Computed values

CH3CH(CH3)OH* → CH3C(CH3)OH* + H* on acac-precovered Ru(0001) (2.5 acac/nm²), 1.59 nm² cell, acac: acetylacetonate / rev-vdW-DF2 (remark: this method missed its lab check on clean surfaces' barriers; the barrier may be too high, as the path starts above the reactants' lowest state) / activation energy from the adsorbed reactant 1.45 eV / TS energy vs. gas-phase reactant 0.58 eV